Calculated properties

Y2S2Se (Immm, #71) by rev-vdW-DF2 → mean electron effective mass 0.45 electron masses
CsH (P6_3/mmc, #194), (10-10) facet, 14.9 Å film by GGA-PBEsol → electron affinity 0.5 eV
NiCo3Si8 (P4/mmm, #123), arsenic substitutional on silicon (AsSi) (next to 2 Co and 2 Ni), 1 in 32 by HSE12 → density of states within about 0.4 eV of the Fermi level 0.185 states/eV per atom
Zn2MgSe2Te (Cm, #8), (010) facet, 8.3 Å film by DFT-LDA → electron affinity 3.9 eV